Calculated properties

compound  space group  case  functional  result
Sc5SiTe5  C2/m  -  rev-vdW-DF2  near-Fermi-level density of states (DOS, window half-width ≈ 0.4 eV) 0.313 states/eV per atom
In5Rh2  C2/m  neutral In vacancy defect (12-fold site), 28-atom cell  GGA-PBEsol  near-Fermi-level density of states (DOS, window half-width ≈ 0.4 eV) 0.321 states/eV per atom
Hf2Mo3Nb  R-3m  Zr replacing Hf, 1 in 8  GGA-PBEsol  near-Fermi-level density of states (DOS, window half-width ≈ 0.4 eV) 0.712 states/eV per atom
Co3NiRu  Cmcm  -  GGA-PBEsol  near-Fermi-level density of states (DOS, window half-width ≈ 0.4 eV) 1.391 states/eV per atom; spin polarization near EF -27.08 %; max. atomic spin moment ms 1.488 μB; alloy formation enthalpy from the I4/mmm parent compounds NiRu4 and NiCo4 58.01 meV/atom